Computed values

With hybrid DFT (HSE06), we obtain for In incorporated on the Cd sublattice in rhombohedral ordered Cd0.8Zn0.2Te in R3m (Wyckoff site 3a, x = 0, y = 0, z = 0.2) a charge-state transition level (0/+) referenced to the VBM of 1.56 eV and a charge-state transition level (0/+) under the CBM of 0.01 eV.
With r²SCAN with HSE06 band edges, we obtain for N incorporated on the O sublattice in antiferrodistortive SrTiO3 (Wyckoff site 4a, x = 0, y = 0, z = 0.25) (remark: By its imaginary polar vibration the perfect crystal would distort at 0 K, and these numbers are for the undistorted form) a charge-state transition level (2+/3+) referenced to the VBM of 1.11 eV and a charge-state transition level (2+/3+) under the CBM of 2.27 eV.